Bi₂Pd₃Sb₂ in No. 12 by r2SCAN meta-GGA => avg. Bader charge (Pd) -0.44 e, avg. Bader charge (Bi) 0.36 e, avg. Bader charge (Sb) 0.31 e
VMg₂BiO₆ in No. 63 by r2SCAN meta-GGA => avg. Bader charge (Bi) 1.89 e, avg. Bader charge (Mg) 1.76 e, avg. Bader charge (V) 2.27 e, avg. Bader charge (O) -1.28 e
PtTi3Te6 in R-3 by r2SCAN meta-GGA => avg. Bader charge (Pt) -0.38 e, avg. Bader charge (Ti) 1.44 e, avg. Bader charge (Te) -0.66 e
Ba5Sr2Nb3O15 in I4 by r2SCAN meta-GGA => avg. Bader charge (Ba) 1.59 e, avg. Bader charge (Sr) 1.60 e, avg. Bader charge (Nb) 2.79 e, avg. Bader charge (O) -1.30 e